DFT results

MACE-MPA-0 (machine-learned potential) run on MnW3 in No. 166 (remark: without LO-TO splitting) finished: highest optical phonon frequency at Γ = 213 1/cm
DFT (LDA) run on GeHf2O8Sn in No. 6 finished: E_form = -2.82 eV atom⁻¹
SevenNet-0 (machine-learned potential) run on calcium nitride bromide in No. 166, neutral N vacancy defect (v_N), under +2.25% of biaxial strain in the (0001) plane (on the ordered crystal's own axes), 28-atom cell, from the pure elements finished: defect formation energy = 2.92 eV
PET-OMat-S+D3(BJ) (machine-learned potential) run on GaIn3SSe3 in No. 156, neutral Ga-on-Se antisite (Ga_Se) (site 1 of 3), 32-atom cell, from the pure elements finished: defect formation energy = 2.65 eV
DFT-PBE run on GeIn2O7Si in No. 8, neutral O vacancy defect (v_O) (site 2 of 5), 33-atom cell, from the pure elements finished: defect formation energy = 3.22 eV
PBE+D3 run on (11-20) MgO4Zn3 surface in No. 156, 6.6 Å film (remark: doubtful: it includes the strain energy of another functional's geometry) finished: surface energy = 1.31 J m-2
DFT-PBE run on SSeSn, nanosheet (remark: doubtful) finished: ionisation energy = 6.07 eV
DFT (r2SCAN) run on CdZnS2 in P-4m2 finished: unit-cell edge length a = 3.956 angstrom, lattice parameter c = 5.710 angstrom
hybrid DFT (HSE06) run on SnGeC2, sheet (remark: doubtful: it includes the strain energy of another functional's geometry) finished: alloy formation energy referenced to the corresponding GeC and SnC sheets = 52.40 meV atom⁻¹
DFT (r2SCAN) run on lithium fluoride in No. 225, neutral Li vacancy defect (v_Li), 32-atom cell finished: mean outward displacement of first-shell atoms from the defect site = 0.087 angstrom, largest host-atom relaxation distance = 0.087 angstrom
PET-OMat-S (machine-learned potential) run on In2N5Sc2Y in No. 107 finished: elastic tensor component C44 = 114.6 GPa, Voigt-Reuss-Hill Poisson ratio ν_VRH = 0.238, polycrystalline longitudinal elastic wave velocity vl = 6.993 km/s, transverse wave speed cT in a polycrystalline solid = 4.101 km/s, elastic Debye temperature θD = 577.9 K
r2SCAN+rVV10 run on 2H-molybdenum diselenide in No. 194, Cr incorporated on the Mo sublattice (Cr_Mo), 1 in 8 (remark: doubtful: it includes the strain energy of another functional's geometry) finished: energy of substitution = 1.16 eV
PBE+D3(BJ) run on Mo2S7SeW2 in No. 8, neutral Se-on-W antisite (Se_W) (next to 6 S), 24-atom cell, from the pure elements finished: defect formation energy = 6.01 eV
revPBE+D3(BJ) run on AgSe in No. 216 finished: electronic density of states near the Fermi level (within about 0.2 eV) = 0.950 states/eV per atom, mean magnitude of the group velocity on the Fermi surface = 4.743 10⁵ m/s
r2SCAN+rVV10 run on S7SeSn4 in No. 156, neutral S vacancy defect (v_S) (site 2 of 7), 36-atom cell finished: theoretical max. energy gap near EF = 0.765 eV, theoretical highest occupied to lowest unoccupied eigenvalue gap = 0.765 eV
PET-OMat-S+D3(BJ) (machine-learned potential) run on magnesium silicon nitride in No. 156 finished: maximum zone-centre phonon frequency ω_max of the modelled cell = 1033 1/cm
DFT-PBEsol run on AlGaN2 in P3m1, Pb substituting for Ga, 1 in 9 finished: total magnetic moment per cell = 0.924 μ_B, largest on-site spin moment = 0.164 μ_B
DFT-PBE run on boron nitride, nanosheet finished: unit-cell edge length a = 2.512 angstrom, vertical height h between the lowest and highest atoms = 0.000 angstrom
MACE-MPA-0 (machine-learned potential) run on TiRuO4 in I41md finished: elastic tensor component C44 = 85.99 GPa, Voigt-Reuss-Hill Poisson ratio ν_VRH = 0.346, polycrystalline longitudinal elastic wave velocity vl = 7.664 km/s, transverse wave speed cT in a polycrystalline solid = 3.723 km/s, elastic Debye temperature θD = 562.6 K
revPBE run on Si2Sn in No. 8 finished: theoretical bandgap = 0.33 eV
DFT (r2SCAN) run on AlB2-type zirconium diboride in No. 191 finished: electronic density of states near the Fermi level (within about 0.2 eV) = 0.097 states/eV per atom
HSEsol run on Al2SeS, sheet finished: theoretical bandgap = 2.73 eV
DFT (LDA) run on (0001) Cu3Sn surface in No. 194, 8.4 Å film (remark: doubtful: it includes the strain energy of another functional's geometry) finished: surface energy = 1.53 J m-2
DFT-PBEsol run on antifluorite Na2S in Fm-3m finished: εs = 6.7; vs experiment: static permittivity 5
DFT (r2SCAN) run on Al9Ta2Ti in No. 69 finished: theoretical bandgap = 0.00 eV
DFT (r2SCAN) run on PtCoO2 in R-3m, (11-20) surface, 4.2 Å film finished: surface energy = 1.76 J m-2
hybrid DFT (HSE06) run on chalcopyrite LiInTe2 in I-42d, (110) surface, 6.9 Å film finished: electron affinity = 3.60 eV
DFT-PBEsol run on rock-salt rubidium fluoride finished: theoretical max. energy gap near EF = 5.623 eV, theoretical highest occupied to lowest unoccupied eigenvalue gap = 5.623 eV; vs experiment: band gap 10.4 eV
DFT (r2SCAN) run on (11-20) CsF2Rb surface in No. 166, 8.4 Å film finished: electron affinity = 0.39 eV
MACE-MPA-0 (machine-learned potential) run on HfS2TaTe2 in No. 10 (remark: doubtful: it includes the strain energy of another functional's geometry) finished: E_form = -0.87 eV atom⁻¹
DFT-PBE run on AlAs3GaIn in No. 156 finished: unit-cell edge length a = 4.167 angstrom, lattice parameter c = 10.21 angstrom, theoretical density = 4.716 g cm⁻³, mean nearest-neighbour (NN) spacing = 2.514 angstrom, shortest interatomic distance = 2.486 angstrom
DFT (LDA) run on 1T-tantalum disulfide, nanosheet, 4 layers finished: cleaving energy = 0.31 J m-2